DFT results

Formula, Case, Method, Result
saddle point for Cl migration into the Si/Ti-terminated (0001) surface of Ti5Si3, "Cl areal density 2.1 × 10¹⁴ cm⁻², lowest-energy subsurface site no deeper than 2.15 Å ↔ lowest-energy site at 2.15–4.3 Å depth", rev-vdW-DF2, height of Cl relative to the top atomic plane of the clean surface -2.54 angstrom; r(Cl–nearest Ti) 2.21 angstrom; AIM atomic charge q_Cl -0.95 e
atomic Cl on the Mo/Si-terminated tetragonal MoSi2(110) surface, "1.9 Cl/nm², most stable site", rev-vdW-DF2, height of Cl relative to the top atomic plane of the clean surface 2.41 angstrom; r(Cl–nearest Mo) 2.39 angstrom; AIM atomic charge q_Cl -0.56 e
atomic Cl on the Si/Ti-terminated C54-TiSi2(131) surface, "lattice constants a < b < c, 1.4 Cl per nm², energetically preferred site", rev-vdW-DF2, height of Cl relative to the top atomic plane of the clean surface 2.35 angstrom; r(Cl–nearest Ti) 2.23 angstrom; AIM atomic charge q_Cl -0.58 e